Calculations on rutile HfO$_{2}$ with PW91 yield an energy relative to the P21/c structure of 26.22 meV/atom.